Computed values

[r2SCAN+rVV10] Cs2NaInAs2 (Ibam): net magnetic moment μ = 0.00 Bohr magnetons per atom